DFT results

Calculations on Sm6Ge3Se14 in P3, #143 with r2SCAN+rVV10 yield a cell volume per atom of 24.9 Å³ per atom. Calculations on WMo2Se2S16 in P312 with HSE06+D3 yield a cell volume per atom of 24.1 Å³ per atom.